DFT results

Si(100)-(2×1), with one F on each dimer atom, intact adsorbed ZrCl4, coverage 0.85 per nm²
functional: r²SCAN on r²SCAN+rVV10 geometries
remark: at best metastable, as a reacted form is lower
shift of the vacuum level by the adsorbate (relative to the adsorbate-free surface): 0.02 eV